crystal & case & theory & remark & result \\
\hline
a 3-atom Zn cluster on bare InP(110) & lowest form found, unreacted with the surface & rev-vdW-DF2 & the same calculation in r2SCAN+rVV10 missed its lab check; may include a change of the surface itself; the intact adatom is only metastable & binding energy per atom against isolated adatoms (positive if bound) 0.04 eV \\
adsorbed Zn cluster of size n = 3 on Ag(111) & minimum-energy configuration found, non-reacted with the surface & PBEsol & the same calculation in r2SCAN+rVV10 missed its lab check & binding energy per atom against isolated adatoms (positive if bound) 0.14 eV; energy to detach one atom as an isolated adatom 0.39 eV; energy per atom relative to the bulk metal 0.33 eV; binding energy per atom against free atoms (positive if bound) 1.25 eV \\
Ni_2/m-HfO₂(-111) with 2.3 terminal OH/nm² and 2.3 bridging OH/nm² & minimum-energy configuration found, non-reacted with the surface & PBEsol & the same calculation in r2SCAN+rVV10 missed its lab check & binding energy per atom against isolated adatoms (positive if bound) -0.29 eV; energy to detach one atom as an isolated adatom -0.58 eV; energy per atom relative to the bulk metal 2.33 eV; binding energy per atom against free atoms (positive if bound) 3.13 eV \\
Rh_6 on clean monoclinic ZrO₂(-111) & minimum-energy configuration found, non-reacted with the surface & PBEsol & the same calculation in r2SCAN+rVV10 missed its lab check; rests on an intact structure that is metastable against reacting with the surface & binding energy per atom against isolated adatoms (positive if bound) 1.42 eV; energy to detach one atom as an isolated adatom 1.74 eV \\